Computed values

r2SCAN run on AlB2-type TaB2 finished: DOS at the Fermi level = 0.31 per eV per atom
r2SCAN run on Zr6Ru5Al7 [P6_3/mcm, No. 193] finished: DOS at the Fermi level = 0.62 per eV per atom
r2SCAN+rVV10 run on SrAg2AlSe4 [I222, No. 23] finished: DOS at the Fermi level = 0.34 per eV per atom
r2SCAN+rVV10 run on Mg2GeBi [R3m] finished: DOS at the Fermi level = 0.26 per eV per atom
r2SCAN run on Ca3Au8Sn [R3m, No. 160] finished: DOS at the Fermi level = 0.28 per eV per atom
r2SCAN run on Mg8RhGe2 [C2/m, No. 12] finished: DOS at the Fermi level = 0.21 per eV per atom
r2SCAN run on Sc8NiCu2 [C2/m] finished: DOS at the Fermi level = 0.57 per eV per atom
r2SCAN run on BaIr4Ga6 [P-6m2] finished: DOS at the Fermi level = 0.41 per eV per atom
r2SCAN run on Mg5Pd3 [I4/mcm, No. 140] finished: DOS at the Fermi level = 0.37 per eV per atom
r2SCAN run on BaNbS3 [Pm-3m, No. 221] finished: DOS at the Fermi level = 0.28 per eV per atom
r2SCAN run on Ti2VIr3 [Pmmm, No. 47] finished: DOS at the Fermi level = 0.82 per eV per atom
r2SCAN run on La3Pd2Pt7 [R-3m] finished: DOS at the Fermi level = 0.69 per eV per atom
r2SCAN run on Ca4RhN [C2/c, No. 15] finished: DOS at the Fermi level = 0.41 per eV per atom
r2SCAN run on PaPd6Tl [P4/mmm, No. 123] finished: DOS at the Fermi level = 0.14 per eV per atom
r2SCAN run on BaZn2F7 [P2_1/c, No. 14] finished: DOS at the Fermi level = 0.43 per eV per atom
r2SCAN run on MnPt2Au [P4/mmm, No. 123] finished: DOS at the Fermi level = 0.40 per eV per atom